Simulation summary

α-cristobalite SiO2(101) with 4.9 single silanols per nm², band of the antisymmetric N-C stretch of CH3 bonded to N (mixed with the rock of CH3 bonded to N; the higher in wavenumber of 2 such; one mode per cell) at the reacting site after the step O-HfCl3* + Me2NNH2 → O-HfCl2(NHNMe2)* + HCl (earlier: HfCl4 binds at O-H and loses Cl as HCl), 1.6 nm² cell by GGA-PBEsol (remark: not checked against measurements; the product may have lower forms; rough, from few k-points) → infrared intensity (per cell, summed over both in-plane directions) 1.3 km/mol